Computed values

Crystal  System  Method  Remark  Result
Ti₂N on GaSb (100)  -  r2SCAN with HSE06 band edges  this method failed its lab check  n-type barrier height 0.36 eV; p-type barrier height 0.17 eV
Ag (001) coating on LaOCl (001)  -  r2SCAN+rVV10 with HSE06 band edges  -  n-type barrier height 1.44 eV
orthorhombic Hf₃AlN (021) contact to tetragonal AgAlS₂ (101)  -  r2SCAN+rVV10 with HSE06 band edges  this method failed a lab check: a barrier's change between two metals on one substrate  n-type barrier height 0.75 eV; p-type barrier height 2.44 eV
Pm-3m YPd3(100) on P63/m PrBr3(10-11)  -  r2SCAN+rVV10 with HSE06 band edges  this method failed a lab check: a barrier's change between two metals on one substrate; 4f levels left out  n-type barrier height 1.63 eV; p-type barrier height 2.68 eV
Fe on Ga₂AsP (110)  -  r2SCAN with HSE06 band edges  this method failed a lab check: a barrier's change between two contacts on one III–V crystal; this method failed a lab check: a barrier's change between two nitrides or other such compounds on Si or Ge  n-type barrier height 1.03 eV; p-type barrier height 0.78 eV
hexagonal Ti (0001) contact to orthorhombic ScAlN₂ (100) [wurtzite (11-20)]  -  r2SCAN+rVV10 with HSE06 band edges  this method failed a lab check: a barrier's change between two metals on one substrate  n-type barrier height 1.24 eV; p-type barrier height 2.97 eV
NiSi₂(111)/Si(111) interface (type B) with Y substituted for Ni  1.95·10¹⁴ at./cm²  DFT (r2SCAN)  another sort of site lies lower; the Fermi level reaches a band edge; a lone dopant may differ; an idealized interface; this method failed its lab check  Schottky barrier height for electrons, φBn 0.02 eV; φB,p 0.76 eV
substitutional In on the Ge/Si site at the NiSi₀.₅Ge₀.₅(101̄)/Si₀.₅Ge₀.₅(111) interface  1.88·10¹⁴ at./cm²  hybrid DFT (HSE06)  an idealized interface; the same calculation in r2SCAN failed its lab check  Schottky barrier height for electrons, φBn 0.59 eV; φB,p 0.33 eV
ML antimonene in contact with PdTe₂  -  r2SCAN+rVV10 with HSE06 band edges  this method failed a lab check: a barrier's change between two contacts, against spectra  n-type barrier height 0.906 eV; p-type barrier height 0.564 eV
Mo on GaSb (100)  -  r2SCAN with HSE06 band edges  this method failed a lab check: a barrier's change between two contacts on one III–V crystal; this method failed a lab check: a barrier's change between two nitrides or other such compounds on Si or Ge  n-type barrier height 0.45 eV; p-type barrier height 0.09 eV
Sb (0001) coating on baddeleyite-type HfO₂ (1̄11)  -  r2SCAN+rVV10 with HSE06 band edges  -  n-type barrier height 2.01 eV
N_Si at the C49-TiSi₂(021)/Si(110) interface  1.19·10¹⁴ at./cm²  hybrid DFT (HSE06)  another sort of site lies lower; a lone dopant may differ; an idealized interface; the same calculation in r2SCAN failed its lab check  Schottky barrier height for electrons, φBn 0.39 eV; φB,p 0.76 eV